{"compound": "WAs", "space_group": "I4₁md", "method": "GGA-PBE", "N(E) within ~0.2 eV of EF [states/eV per atom]": 0.613, "⟨vF⟩ [10⁵ m/s]": 4.179, "Hill-averaged shear modulus GH [GPa]": 80.81, "E_Hill [GPa]": 213.8, "single-crystal elastic constant C11 [GPa]": 305.0, "single-crystal elastic constant C12 [GPa]": 177.4}
{"compound": "CSi13", "space_group": "R3", "method": "PET-OMAD-S (machine-learned potential)", "volume per atom [Å³/atom]": 18}
{"compound": "HfSnP2I2", "space_group": "Pm", "method": "PBE+D3(BJ)", "volume per atom [Å³/atom]": 28}
{"compound": "Ba₃WS₆", "space_group": "Fm-3m", "method": "rSCAN", "remark": "doubtful: it includes the strain energy of another functional's geometry", "E_form [eV per atom]": -1.5}
{"compound": "PtAgCu4", "space_group": "Pm", "system": "+0.5% biaxial strain in the (001) plane", "method": "GGA-PBEsol", "N(E) within ~0.2 eV of EF [states/eV per atom]": 0.290, "strain-induced change in total energy [meV per atom]": 0.494, "mean biaxial stress (tension positive) [GPa]": 1.523}
{"compound": "Co₃Pt₃Ni₂", "space_group": "Pmm2", "method": "GGA-PBEsol", "E_form [eV per atom]": -0.1}
{"compound": "Y₂ScInN₄", "space_group": "P2/m", "system": "-1.5% (010) biaxial strain, out-of-plane dimension fixed", "method": "GGA-PBEsol", "strain-induced change in total energy [meV per atom]": 8.509, "mean biaxial stress (tension positive) [GPa]": -6.942}
{"compound": "CsYF4", "space_group": "R-3m", "method": "GGA-PBEsol", "remark": "doubtful", "directionally averaged hole effective mass (harmonic mean) [m₀]": 4.118}